Within r²SCAN, γ-ZrH in P42/mmc is found to have an interband imaginary permittivity ε″ at 0.5 eV of 30, an interband imaginary permittivity ε″ at 0.75 eV of 24, an interband imaginary permittivity ε″ at 1 eV of 24, an interband imaginary permittivity ε″ at 1.25 eV of 21, an interband imaginary permittivity ε″ at 1.5 eV of 19 and an interband imaginary permittivity ε″ at 2 eV of 15.
Within r²SCAN, LaAu2Al4Si in No. 129 is found to have an interband imaginary permittivity ε″ at 0.5 eV of 49, an interband imaginary permittivity ε″ at 0.75 eV of 38, an interband imaginary permittivity ε″ at 1 eV of 29, an interband imaginary permittivity ε″ at 1.25 eV of 24, an interband imaginary permittivity ε″ at 1.5 eV of 18 and an interband imaginary permittivity ε″ at 2 eV of 19.
Within r²SCAN, YPd7Ge2 in No. 139 is found to have an interband imaginary permittivity ε″ at 3 eV of 14 and an interband imaginary permittivity ε″ at 5 eV of 7.5.
Y4NiZn3 in P4/mmm was studied in r²SCAN, where its interband imaginary permittivity ε″ at 0.5 eV equals 56, its interband imaginary permittivity ε″ at 0.75 eV equals 35, its interband imaginary permittivity ε″ at 1 eV equals 27, its interband imaginary permittivity ε″ at 1.25 eV equals 13, its interband imaginary permittivity ε″ at 1.5 eV equals 12 and its interband imaginary permittivity ε″ at 2 eV equals 13.
Within r²SCAN, SrAg3Al in No. 63 is found to have an interband imaginary permittivity ε″ at 0.5 eV of 92, an interband imaginary permittivity ε″ at 0.75 eV of 70, an interband imaginary permittivity ε″ at 1 eV of 43, an interband imaginary permittivity ε″ at 1.25 eV of 29, an interband imaginary permittivity ε″ at 1.5 eV of 21 and an interband imaginary permittivity ε″ at 2 eV of 13.
Within r²SCAN, Cr3P in No. 223 is found to have an interband imaginary permittivity ε″ at 0.5 eV of 44, an interband imaginary permittivity ε″ at 0.75 eV of 41, an interband imaginary permittivity ε″ at 1 eV of 45, an interband imaginary permittivity ε″ at 1.25 eV of 37, an interband imaginary permittivity ε″ at 1.5 eV of 29 and an interband imaginary permittivity ε″ at 2 eV of 38.
YNiIr2B in P4/mmm was studied in r²SCAN, where its interband imaginary permittivity ε″ at 0.5 eV equals 26, its interband imaginary permittivity ε″ at 0.75 eV equals 36, its interband imaginary permittivity ε″ at 1 eV equals 24, its interband imaginary permittivity ε″ at 1.25 eV equals 23, its interband imaginary permittivity ε″ at 1.5 eV equals 23 and its interband imaginary permittivity ε″ at 2 eV equals 24.
Within r2SCAN+rVV10, Sn5GeSe6 in No. 12 is found to have an interband imaginary permittivity ε″ at 0.5 eV of 18, an interband imaginary permittivity ε″ at 0.75 eV of 17, an interband imaginary permittivity ε″ at 1 eV of 22, an interband imaginary permittivity ε″ at 1.25 eV of 27, an interband imaginary permittivity ε″ at 1.5 eV of 33 and an interband imaginary permittivity ε″ at 2 eV of 43.
Within r²SCAN, VWMo14 in No. 65 is found to have an interband imaginary permittivity ε″ at 0.5 eV of 19, an interband imaginary permittivity ε″ at 0.75 eV of 20, an interband imaginary permittivity ε″ at 1 eV of 23, an interband imaginary permittivity ε″ at 1.25 eV of 25, an interband imaginary permittivity ε″ at 1.5 eV of 28 and an interband imaginary permittivity ε″ at 2 eV of 30.
NiPd5Se8 in No. 216 was studied in r²SCAN, where its interband imaginary permittivity ε″ at 0.5 eV equals 52, its interband imaginary permittivity ε″ at 0.75 eV equals 45, its interband imaginary permittivity ε″ at 1 eV equals 34, its interband imaginary permittivity ε″ at 1.25 eV equals 37, its interband imaginary permittivity ε″ at 1.5 eV equals 30 and its interband imaginary permittivity ε″ at 2 eV equals 17.
Ca2AgSn3 in No. 8 was studied in r²SCAN, where its interband imaginary permittivity ε″ at 3 eV equals 14 and its interband imaginary permittivity ε″ at 5 eV equals 4.6.
Sr2AuP2 in C2/m was studied in r2SCAN+rVV10, where its interband imaginary permittivity ε″ at 0.5 eV equals 1.5, its interband imaginary permittivity ε″ at 0.75 eV equals 3.1, its interband imaginary permittivity ε″ at 1 eV equals 3.8, its interband imaginary permittivity ε″ at 1.25 eV equals 4.8, its interband imaginary permittivity ε″ at 1.5 eV equals 8.2 and its interband imaginary permittivity ε″ at 2 eV equals 9.3.
Within r²SCAN, Y4Pd12In in Im-3m is found to have an interband imaginary permittivity ε″ at 0.5 eV of 22, an interband imaginary permittivity ε″ at 0.75 eV of 31, an interband imaginary permittivity ε″ at 1 eV of 44, an interband imaginary permittivity ε″ at 1.25 eV of 33, an interband imaginary permittivity ε″ at 1.5 eV of 24 and an interband imaginary permittivity ε″ at 2 eV of 27.
Zr3NbPd2 in P4/mmm was studied in r²SCAN, where its interband imaginary permittivity ε″ at 0.5 eV equals 101, its interband imaginary permittivity ε″ at 0.75 eV equals 84, its interband imaginary permittivity ε″ at 1 eV equals 58, its interband imaginary permittivity ε″ at 1.25 eV equals 39, its interband imaginary permittivity ε″ at 1.5 eV equals 29 and its interband imaginary permittivity ε″ at 2 eV equals 17.
Within r²SCAN, Sc4AlC2S in P-6m2 is found to have an interband imaginary permittivity ε″ at 0.5 eV of 4.2, an interband imaginary permittivity ε″ at 0.75 eV of 17, an interband imaginary permittivity ε″ at 1 eV of 14, an interband imaginary permittivity ε″ at 1.25 eV of 13, an interband imaginary permittivity ε″ at 1.5 eV of 12 and an interband imaginary permittivity ε″ at 2 eV of 11.
Sr3Pt4As4 in No. 71 was studied in r²SCAN, where its interband imaginary permittivity ε″ at 3 eV equals 7.2 and its interband imaginary permittivity ε″ at 5 eV equals 5.9.
Within r²SCAN, SrAu8Bi3 in R3m is found to have an interband imaginary permittivity ε″ at 3 eV of 17 and an interband imaginary permittivity ε″ at 5 eV of 6.4.
Within r²SCAN, La3Cu3Ga8 in No. 71 is found to have an interband imaginary permittivity ε″ at 0.5 eV of 53, an interband imaginary permittivity ε″ at 0.75 eV of 43, an interband imaginary permittivity ε″ at 1 eV of 46, an interband imaginary permittivity ε″ at 1.25 eV of 40, an interband imaginary permittivity ε″ at 1.5 eV of 37 and an interband imaginary permittivity ε″ at 2 eV of 29.
ordered ScSn0.5Ge0.5 in No. 11 was studied in r²SCAN, where its interband imaginary permittivity ε″ at 3 eV equals 15 and its interband imaginary permittivity ε″ at 5 eV equals 11.
YAg6Al6 in No. 71 was studied in r²SCAN, where its interband imaginary permittivity ε″ at 3 eV equals 14 and its interband imaginary permittivity ε″ at 5 eV equals 4.8.
Within r²SCAN, Mg2HfSn in P4/mmm is found to have an interband imaginary permittivity ε″ at 0.5 eV of 23, an interband imaginary permittivity ε″ at 0.75 eV of 19, an interband imaginary permittivity ε″ at 1 eV of 18, an interband imaginary permittivity ε″ at 1.25 eV of 18, an interband imaginary permittivity ε″ at 1.5 eV of 21 and an interband imaginary permittivity ε″ at 2 eV of 17.
BaAgO2 in No. 123 was studied in r²SCAN, where its interband imaginary permittivity ε″ at 3 eV equals 1.7 and its interband imaginary permittivity ε″ at 5 eV equals 1.9.
Within r²SCAN, SrNi4Ga8 in No. 139 is found to have an interband imaginary permittivity ε″ at 3 eV of 17 and an interband imaginary permittivity ε″ at 5 eV of 11.
Within r²SCAN, Sc4BiP2 in No. 63 is found to have an interband imaginary permittivity ε″ at 3 eV of 13 and an interband imaginary permittivity ε″ at 5 eV of 8.4.
Within r²SCAN, ErNi10Si2 in P4/nmm is found to have an interband imaginary permittivity ε″ at 3 eV of 12 and an interband imaginary permittivity ε″ at 5 eV of 5.9.
Rh2PtSn2 in Cmc21 was studied in r²SCAN, where its interband imaginary permittivity ε″ at 3 eV equals 13 and its interband imaginary permittivity ε″ at 5 eV equals 9.9.
YbCuBi in No. 194 was studied in r²SCAN, where its interband imaginary permittivity ε″ at 0.5 eV equals 18, its interband imaginary permittivity ε″ at 0.75 eV equals 20, its interband imaginary permittivity ε″ at 1 eV equals 15, its interband imaginary permittivity ε″ at 1.25 eV equals 9.3, its interband imaginary permittivity ε″ at 1.5 eV equals 7.8 and its interband imaginary permittivity ε″ at 2 eV equals 30.
LaAu4Sn6 in I-42m was studied in r²SCAN, where its interband imaginary permittivity ε″ at 3 eV equals 14 and its interband imaginary permittivity ε″ at 5 eV equals 4.2.
NiCu5Zn in No. 8 was studied in r²SCAN, where its interband imaginary permittivity ε″ at 0.5 eV equals 36, its interband imaginary permittivity ε″ at 0.75 eV equals 15, its interband imaginary permittivity ε″ at 1 eV equals 14, its interband imaginary permittivity ε″ at 1.25 eV equals 16, its interband imaginary permittivity ε″ at 1.5 eV equals 16 and its interband imaginary permittivity ε″ at 2 eV equals 15.
Ba2AlTe3O12 in No. 166 was studied in r²SCAN, where its interband imaginary permittivity ε″ at 0.5 eV equals 0.12, its interband imaginary permittivity ε″ at 0.75 eV equals 1.5, its interband imaginary permittivity ε″ at 1 eV equals 0.86, its interband imaginary permittivity ε″ at 1.25 eV equals 0.48, its interband imaginary permittivity ε″ at 1.5 eV equals 0.25 and its interband imaginary permittivity ε″ at 2 eV equals 0.05.
Within r²SCAN, YCoAl2 in No. 63 is found to have an interband imaginary permittivity ε″ at 3 eV of 12 and an interband imaginary permittivity ε″ at 5 eV of 7.9.
Within r²SCAN, Zr2Ag in No. 129 is found to have an interband imaginary permittivity ε″ at 0.5 eV of 92, an interband imaginary permittivity ε″ at 0.75 eV of 45, an interband imaginary permittivity ε″ at 1 eV of 26, an interband imaginary permittivity ε″ at 1.25 eV of 24, an interband imaginary permittivity ε″ at 1.5 eV of 23 and an interband imaginary permittivity ε″ at 2 eV of 18.